First-principles data

HSE06-D3(BJ) on r2SCAN+rVV10 geometries predicts that one CO₂ molecule on a free-standing h-BN monolayer with a pore of four hexagons fused like pyrene (16 atoms removed), each of the 10 pore-edge atoms saturated by one H (at the saddle point for crossing the sheet, with one of the relaxed defect's two inequivalent sides defined as upper) has a calculated gap between the filled and empty levels at Γ (in a periodic sheet of 122 atoms) of 5.63 eV. r2SCAN+rVV10 predicts that one H2 molecule on free-standing monolayer 1H-MoTe2 with one Te vacancy in the upper face (dissociated and chemisorbed) (remark: one such state, which may not be the lowest) has a calculated gap between the filled and empty levels at Γ (in a periodic sheet of 62 atoms) of 0.81 eV.